DFT results

tetragonal Ni4PtCu15 in #123 by r2SCAN -> atomic volume 11.4 Å^3/atom